Simulation summary

Formula, System, Functional, Result
reaction Mo(PhEt)2* + O* → Mo(cyclo[C(CHCH3)CHCHCHCHCH])(PhEt)* + OH* on Mo(111), PhEt: ethylbenzene, rev-vdW-DF2, "d_TS(C-H), breaking bond 1.44 Å; transition-state H–O distance for the bond being formed 1.30 Å; magnitude of the TS imaginary frequency with the slab atoms held fixed 1456 cm-1; transition-state net Bader charge of the adsorbate -2.08 e; ZPE difference between transition state and initial state -0.15 eV"
cyclo[C(C(C)(CH3))CHCHC(CH2)CHCH]_ad → cyclo[C(C(C)(CH3))CHCHC(CH)CHCH]_ad + H_ad on the (10-11) surface of Ru, -, rev-vdW-DF2, "d_TS(C-H), breaking bond 1.66 Å; magnitude of the TS imaginary frequency with the slab atoms held fixed 881 cm-1; transition-state net Bader charge of the adsorbate -1.17 e; ZPE difference between transition state and initial state -0.14 eV"
CH2CHC* + O* → CH2CC* + OH* on Ir(211), -, rev-vdW-DF2, "d_TS(C-H), breaking bond 1.51 Å; transition-state H–O distance for the bond being formed 1.25 Å; magnitude of the TS imaginary frequency with the slab atoms held fixed 1819 cm-1; transition-state net Bader charge of the adsorbate -1.04 e; ZPE difference between transition state and initial state -0.17 eV"
decomposition of surface-bound CH3CH to surface-bound CH3C and hydrogen adatom on Rh(111), -, rev-vdW-DF2, "d_TS(C-H), breaking bond 1.41 Å; magnitude of the TS imaginary frequency with the slab atoms held fixed 351 cm-1; transition-state net Bader charge of the adsorbate -0.17 e; ZPE difference between transition state and initial state -0.06 eV"
the reaction CH2CHNCH2* → CH2CNCH2* + H* on Si-terminated NiSi2(111), -, rev-vdW-DF2, "d_TS(C-H), breaking bond 1.77 Å; magnitude of the TS imaginary frequency with the slab atoms held fixed 679 cm-1; transition-state net Bader charge of the adsorbate -1.25 e; ZPE difference between transition state and initial state -0.18 eV"
decomposition of surface-bound CH3CHCH2 to surface-bound CH3CHCH and hydrogen adatom on Cu(111), -, rev-vdW-DF2, "d_TS(C-H), breaking bond 1.73 Å; magnitude of the TS imaginary frequency with the slab atoms held fixed 1060 cm-1; transition-state net Bader charge of the adsorbate -0.28 e; ZPE difference between transition state and initial state -0.20 eV"